Computed values

crystal & space group & theory & remark & result \\
\hline
AlCuSiSe4 & #82 & rSCAN & doubtful: it includes the strain energy of another functional's geometry & energy of formation -0.6 eV/atom \\
lead titanium tin oxide (Pb2TiSnO6) & #123 & DFT-PBE & - & volume 13 Å³/atom \\
HfSiCSn & Pmm2 & DFT-PBE & - & density 7.553 g/cm³; mean distance to the nearest neighbour 2.183 Å; lattice constant a 3.060 Å; lattice constant b 3.251 Å; lattice constant c 7.452 Å; mean distance from the Hf site to its 4 nearest neighbours 2.921 Å \\
NbW3S4Se4 & #156 & PBE+D3(BJ) & doubtful & density of states within about 0.4 eV of the Fermi level 0.210 states/eV per atom \\